When ordered MoSe0.5S1.5 in No. 156 (ε_biax = -0.8% in the (0001) plane) is calculated with rev-vdW-DF2, the electron effective mass is 0.57 m_e.
When a sheet of TlBr is calculated with PBEsol, the VBM depth below vacuum is 5.27 eV.